Calculated properties

LuFePoO6 in P-31c by r2SCAN+U -> mean spins with what they induce (Fe) 5 μB
EuC2 in C2/c by r2SCAN+U -> mean spins with what they induce (Eu) 6.99 μB
Na2Mn2(C2O4)3·2H2O in P21/c by r2SCAN+U+rVV10 -> mean spins with what they induce (Mn) 5 μB
VCrRhIr in Pmmm by r²SCAN -> mean spins with what they induce (Cr) 2.02 μB
TlGd(CO3)2 in C2/c by r²SCAN -> mean spins with what they induce (Gd) 7 μB
Ag2Mn3Br8 in R-3m by r2SCAN+U+rVV10 -> mean spins with what they induce (Mn) 5 μB
Sr2La2MgMnO8 in C2/m by r²SCAN -> mean spins with what they induce (Mn) 2.95 μB
Hf2TiTe4 in C2/m by r²SCAN -> mean spins with what they induce (Ti) 1.51 μB
Na3HfV2Se6 in C2/m by r²SCAN -> mean spins with what they induce (V) 2.5 μB
Ba2SrRuO6 in Fm-3m by r²SCAN -> mean spins with what they induce (Ru) 1.98 μB
EuAuIn in Pnma by r2SCAN+U -> mean spins with what they induce (Eu) 7.21 μB
Ag2RuF6 in C2/m by r²SCAN -> mean spins with what they induce (Ru) 2 μB